DFT results

Formula & Symmetry & Case & Method & Remark & Result \\
\hline
BaNa$_2$O$_6$Si$_2$ & P2$_1$, monoclinic & temperature: 300, mass of: Ba, mass: 23.0 & Boltzmann equation in r²SCAN, with Ba's mass set to 23 & - & mean lattice thermal conductivity at 300 K by the Boltzmann equation in r2SCAN, with one element's mass changed 1.73 W/(m K); lattice thermal conductivity in its best direction at 300 K by the Boltzmann equation in r2SCAN, with one element's mass changed 2.50 W/(m K); lattice thermal conductivity in its worst direction at 300 K by the Boltzmann equation in r2SCAN, with one element's mass changed 1.15 W/(m K); ratio of the best direction's lattice thermal conductivity to the worst's at 300 K by the Boltzmann equation in r2SCAN, with one element's mass changed 2.18; mean lattice thermal conductivity with one isotope of each element at 300 K by the Boltzmann equation in r2SCAN, with one element's mass changed 1.73 W/(m K); mean width of the phonons, as a share of their frequency, at 300 K by the Boltzmann equation in r2SCAN, with one element's mass changed 4.04 % \\
huntite-type neodymium gallium borate & - & temperature: 300, mass of: B, mass: 2.0 & Boltzmann equation in r²SCAN, with B's mass set to 2 & - & mean lattice thermal conductivity at 300 K by the Boltzmann equation in r2SCAN, with one element's mass changed 5.03 W/(m K); lattice thermal conductivity in its best direction at 300 K by the Boltzmann equation in r2SCAN, with one element's mass changed 5.66 W/(m K); lattice thermal conductivity in its worst direction at 300 K by the Boltzmann equation in r2SCAN, with one element's mass changed 4.71 W/(m K); ratio of the best direction's lattice thermal conductivity to the worst's at 300 K by the Boltzmann equation in r2SCAN, with one element's mass changed 1.20; mean lattice thermal conductivity with one isotope of each element at 300 K by the Boltzmann equation in r2SCAN, with one element's mass changed 5.09 W/(m K); mean width of the phonons, as a share of their frequency, at 300 K by the Boltzmann equation in r2SCAN, with one element's mass changed 1.89 % \\
BaGd$_2$O$_4$ & Pnma, orthorhombic & temperature: 300, mass of: Ba, mass: 87.6 & Boltzmann equation in r²SCAN, with Ba's mass set to 87.6 & without scattering by spins & mean lattice thermal conductivity at 300 K by the Boltzmann equation in r2SCAN, with one element's mass changed 4.65 W/(m K); lattice thermal conductivity in its best direction at 300 K by the Boltzmann equation in r2SCAN, with one element's mass changed 7.47 W/(m K); lattice thermal conductivity in its worst direction at 300 K by the Boltzmann equation in r2SCAN, with one element's mass changed 3.06 W/(m K); ratio of the best direction's lattice thermal conductivity to the worst's at 300 K by the Boltzmann equation in r2SCAN, with one element's mass changed 2.44; mean lattice thermal conductivity with one isotope of each element at 300 K by the Boltzmann equation in r2SCAN, with one element's mass changed 4.69 W/(m K); lattice thermal conductivity along a at 300 K by the Boltzmann equation in r2SCAN, with one element's mass changed 3.44 W/(m K) \\
chalcopyrite As$_2$BeGe & - & temperature: 300, mass of: Be, mass: 65.4 & Boltzmann equation in r²SCAN, with Be's mass set to 65.4 & - & mean lattice thermal conductivity at 300 K by the Boltzmann equation in r2SCAN, with one element's mass changed 37.30 W/(m K); lattice thermal conductivity in its best direction at 300 K by the Boltzmann equation in r2SCAN, with one element's mass changed 37.43 W/(m K); lattice thermal conductivity in its worst direction at 300 K by the Boltzmann equation in r2SCAN, with one element's mass changed 37.05 W/(m K); ratio of the best direction's lattice thermal conductivity to the worst's at 300 K by the Boltzmann equation in r2SCAN, with one element's mass changed 1.01; mean lattice thermal conductivity with one isotope of each element at 300 K by the Boltzmann equation in r2SCAN, with one element's mass changed 38.29 W/(m K); mean width of the phonons, as a share of their frequency, at 300 K by the Boltzmann equation in r2SCAN, with one element's mass changed 0.35 % \\
Na$_4$GeO$_4$ (sodium orthogermanate) & P$\bar{1}$, triclinic & temperature: 300, grain: 20, mass of: Na, mass: 133.0 & Boltzmann equation in r²SCAN, with Na's mass set to 133 & - & mean lattice thermal conductivity at 300 K by the Boltzmann equation in r2SCAN, with one element's mass changed 2.03 W/(m K); lattice thermal conductivity in its best direction at 300 K by the Boltzmann equation in r2SCAN, with one element's mass changed 2.20 W/(m K); lattice thermal conductivity in its worst direction at 300 K by the Boltzmann equation in r2SCAN, with one element's mass changed 1.87 W/(m K); ratio of the best direction's lattice thermal conductivity to the worst's at 300 K by the Boltzmann equation in r2SCAN, with one element's mass changed 1.18; mean lattice thermal conductivity with one isotope of each element at 300 K by the Boltzmann equation in r2SCAN, with one element's mass changed 2.03 W/(m K); mean width of the phonons, as a share of their frequency, at 300 K by the Boltzmann equation in r2SCAN, with one element's mass changed 3.71 % \\
Cu$_2$HgS$_4$Si & Pmn2$_1$, orthorhombic & temperature: 300, mass of: Hg, mass: 63.5 & Boltzmann equation in r²SCAN, with Hg's mass set to 63.5 & - & mean lattice thermal conductivity at 300 K by the Boltzmann equation in r2SCAN, with one element's mass changed 2.35 W/(m K); lattice thermal conductivity in its best direction at 300 K by the Boltzmann equation in r2SCAN, with one element's mass changed 2.63 W/(m K); lattice thermal conductivity in its worst direction at 300 K by the Boltzmann equation in r2SCAN, with one element's mass changed 1.95 W/(m K); ratio of the best direction's lattice thermal conductivity to the worst's at 300 K by the Boltzmann equation in r2SCAN, with one element's mass changed 1.35; mean lattice thermal conductivity with one isotope of each element at 300 K by the Boltzmann equation in r2SCAN, with one element's mass changed 2.36 W/(m K); mean width of the phonons, as a share of their frequency, at 300 K by the Boltzmann equation in r2SCAN, with one element's mass changed 3.93 % \\
Hf2InN & P63/mmc & temperature: 300, grain: 20, mass of: N, mass: 56.0 & Boltzmann equation in r²SCAN, with N's mass set to 56 & without scattering by electrons; metallic, and in good metals electrons carry most of the heat; the lattice part leaves out scattering by electrons, so may be too high & mean lattice thermal conductivity at 300 K by the Boltzmann equation in r2SCAN, with one element's mass changed 13.70 W/(m K); lattice thermal conductivity in its best direction at 300 K by the Boltzmann equation in r2SCAN, with one element's mass changed 16.21 W/(m K); lattice thermal conductivity in its worst direction at 300 K by the Boltzmann equation in r2SCAN, with one element's mass changed 8.68 W/(m K); ratio of the best direction's lattice thermal conductivity to the worst's at 300 K by the Boltzmann equation in r2SCAN, with one element's mass changed 1.87; mean lattice thermal conductivity with one isotope of each element at 300 K by the Boltzmann equation in r2SCAN, with one element's mass changed 13.90 W/(m K); lattice thermal conductivity along a at 300 K by the Boltzmann equation in r2SCAN, with one element's mass changed 16.21 W/(m K) \\
CuGaSe$_4$Si & I$\bar{4}$, tetragonal & temperature: 300, mass of: Cu, mass: 200.6 & Boltzmann equation in r²SCAN, with Cu's mass set to 200.6 & - & mean lattice thermal conductivity at 300 K by the Boltzmann equation in r2SCAN, with one element's mass changed 3.98 W/(m K); lattice thermal conductivity in its best direction at 300 K by the Boltzmann equation in r2SCAN, with one element's mass changed 4.43 W/(m K); lattice thermal conductivity in its worst direction at 300 K by the Boltzmann equation in r2SCAN, with one element's mass changed 3.76 W/(m K); ratio of the best direction's lattice thermal conductivity to the worst's at 300 K by the Boltzmann equation in r2SCAN, with one element's mass changed 1.18; mean lattice thermal conductivity with one isotope of each element at 300 K by the Boltzmann equation in r2SCAN, with one element's mass changed 4.02 W/(m K); mean width of the phonons, as a share of their frequency, at 300 K by the Boltzmann equation in r2SCAN, with one element's mass changed 1.88 % \\
BiO$_8$P$_2$Sc & I$\bar{4}$m2, tetragonal & temperature: 300, grain: 20, mass of: Sc, mass: 88.9 & Boltzmann equation in r²SCAN, with Sc's mass set to 88.9 & - & mean lattice thermal conductivity at 300 K by the Boltzmann equation in r2SCAN, with one element's mass changed 3.06 W/(m K); lattice thermal conductivity in its best direction at 300 K by the Boltzmann equation in r2SCAN, with one element's mass changed 3.88 W/(m K); lattice thermal conductivity in its worst direction at 300 K by the Boltzmann equation in r2SCAN, with one element's mass changed 2.64 W/(m K); ratio of the best direction's lattice thermal conductivity to the worst's at 300 K by the Boltzmann equation in r2SCAN, with one element's mass changed 1.47; mean lattice thermal conductivity with one isotope of each element at 300 K by the Boltzmann equation in r2SCAN, with one element's mass changed 3.06 W/(m K); mean width of the phonons, as a share of their frequency, at 300 K by the Boltzmann equation in r2SCAN, with one element's mass changed 2.57 % \\
BaInGeF & P3m1 & temperature: 300, grain: 20, mass of: F, mass: 1.0 & Boltzmann equation in r²SCAN, with F's mass set to 1 & - & mean lattice thermal conductivity at 300 K by the Boltzmann equation in r2SCAN, with one element's mass changed 1.99 W/(m K); lattice thermal conductivity in its best direction at 300 K by the Boltzmann equation in r2SCAN, with one element's mass changed 2.43 W/(m K); lattice thermal conductivity in its worst direction at 300 K by the Boltzmann equation in r2SCAN, with one element's mass changed 1.12 W/(m K); ratio of the best direction's lattice thermal conductivity to the worst's at 300 K by the Boltzmann equation in r2SCAN, with one element's mass changed 2.16; mean lattice thermal conductivity with one isotope of each element at 300 K by the Boltzmann equation in r2SCAN, with one element's mass changed 2.02 W/(m K); mean width of the phonons, as a share of their frequency, at 300 K by the Boltzmann equation in r2SCAN, with one element's mass changed 6.49 % \\
O$_6$RbSbTe & Imma, orthorhombic & temperature: 300, mass of: Rb, mass: 2.0 & Boltzmann equation in r²SCAN, with Rb's mass set to 2 & - & mean lattice thermal conductivity at 300 K by the Boltzmann equation in r2SCAN, with one element's mass changed 7.34 W/(m K); lattice thermal conductivity in its best direction at 300 K by the Boltzmann equation in r2SCAN, with one element's mass changed 9.90 W/(m K); lattice thermal conductivity in its worst direction at 300 K by the Boltzmann equation in r2SCAN, with one element's mass changed 5.59 W/(m K); ratio of the best direction's lattice thermal conductivity to the worst's at 300 K by the Boltzmann equation in r2SCAN, with one element's mass changed 1.77; mean lattice thermal conductivity with one isotope of each element at 300 K by the Boltzmann equation in r2SCAN, with one element's mass changed 7.36 W/(m K); mean width of the phonons, as a share of their frequency, at 300 K by the Boltzmann equation in r2SCAN, with one element's mass changed 2.57 % \\
CuAu-I ordered InGaAs2 & P-4m2 & temperature: 300, mass of: In, mass: 69.7 & Boltzmann equation in r²SCAN, with In's mass set to 69.7 & - & mean lattice thermal conductivity at 300 K by the Boltzmann equation in r2SCAN, with one element's mass changed 26.32 W/(m K); lattice thermal conductivity in its best direction at 300 K by the Boltzmann equation in r2SCAN, with one element's mass changed 27.21 W/(m K); lattice thermal conductivity in its worst direction at 300 K by the Boltzmann equation in r2SCAN, with one element's mass changed 24.54 W/(m K); ratio of the best direction's lattice thermal conductivity to the worst's at 300 K by the Boltzmann equation in r2SCAN, with one element's mass changed 1.11; mean lattice thermal conductivity with one isotope of each element at 300 K by the Boltzmann equation in r2SCAN, with one element's mass changed 26.54 W/(m K); mean width of the phonons, as a share of their frequency, at 300 K by the Boltzmann equation in r2SCAN, with one element's mass changed 0.66 % \\
rock-salt BaTe & Fm-3m & temperature: 300, mass of: Ba, mass: 300.0 & Boltzmann equation in r²SCAN, with Ba's mass set to 300 & - & mean lattice thermal conductivity at 300 K by the Boltzmann equation in r2SCAN, with one element's mass changed 4.26 W/(m K); lattice thermal conductivity in its best direction at 300 K by the Boltzmann equation in r2SCAN, with one element's mass changed 4.26 W/(m K); lattice thermal conductivity in its worst direction at 300 K by the Boltzmann equation in r2SCAN, with one element's mass changed 4.26 W/(m K); ratio of the best direction's lattice thermal conductivity to the worst's at 300 K by the Boltzmann equation in r2SCAN, with one element's mass changed 1.00; mean lattice thermal conductivity with one isotope of each element at 300 K by the Boltzmann equation in r2SCAN, with one element's mass changed 4.30 W/(m K); mean width of the phonons, as a share of their frequency, at 300 K by the Boltzmann equation in r2SCAN, with one element's mass changed 1.20 % \\
CuK$_2$NbSe$_4$ & Fddd, orthorhombic & temperature: 300, mass of: K, mass: 85.5 & Boltzmann equation in r²SCAN, with K's mass set to 85.5 & - & mean lattice thermal conductivity at 300 K by the Boltzmann equation in r2SCAN, with one element's mass changed 0.45 W/(m K); lattice thermal conductivity in its best direction at 300 K by the Boltzmann equation in r2SCAN, with one element's mass changed 0.82 W/(m K); lattice thermal conductivity in its worst direction at 300 K by the Boltzmann equation in r2SCAN, with one element's mass changed 0.23 W/(m K); ratio of the best direction's lattice thermal conductivity to the worst's at 300 K by the Boltzmann equation in r2SCAN, with one element's mass changed 3.62; mean lattice thermal conductivity with one isotope of each element at 300 K by the Boltzmann equation in r2SCAN, with one element's mass changed 0.45 W/(m K); mean width of the phonons, as a share of their frequency, at 300 K by the Boltzmann equation in r2SCAN, with one element's mass changed 7.13 % \\
BO$_3$PSr$_3$ & P6$_3$/mmc, hexagonal & temperature: 300, mass of: P, mass: 74.9 & Boltzmann equation in r²SCAN, with P's mass set to 74.9 & - & mean lattice thermal conductivity at 300 K by the Boltzmann equation in r2SCAN, with one element's mass changed 2.71 W/(m K); lattice thermal conductivity in its best direction at 300 K by the Boltzmann equation in r2SCAN, with one element's mass changed 2.79 W/(m K); lattice thermal conductivity in its worst direction at 300 K by the Boltzmann equation in r2SCAN, with one element's mass changed 2.56 W/(m K); ratio of the best direction's lattice thermal conductivity to the worst's at 300 K by the Boltzmann equation in r2SCAN, with one element's mass changed 1.09; mean lattice thermal conductivity with one isotope of each element at 300 K by the Boltzmann equation in r2SCAN, with one element's mass changed 2.77 W/(m K); mean width of the phonons, as a share of their frequency, at 300 K by the Boltzmann equation in r2SCAN, with one element's mass changed 2.20 % \\
Sr4Ta2O9 & P-3c1 & temperature: 300, mass of: Sr, mass: 40.1 & Boltzmann equation in r²SCAN, with Sr's mass set to 40.1 & - & mean lattice thermal conductivity at 300 K by the Boltzmann equation in r2SCAN, with one element's mass changed 2.31 W/(m K); lattice thermal conductivity in its best direction at 300 K by the Boltzmann equation in r2SCAN, with one element's mass changed 2.57 W/(m K); lattice thermal conductivity in its worst direction at 300 K by the Boltzmann equation in r2SCAN, with one element's mass changed 2.18 W/(m K); ratio of the best direction's lattice thermal conductivity to the worst's at 300 K by the Boltzmann equation in r2SCAN, with one element's mass changed 1.18; mean lattice thermal conductivity with one isotope of each element at 300 K by the Boltzmann equation in r2SCAN, with one element's mass changed 2.33 W/(m K); mean width of the phonons, as a share of their frequency, at 300 K by the Boltzmann equation in r2SCAN, with one element's mass changed 3.69 % \\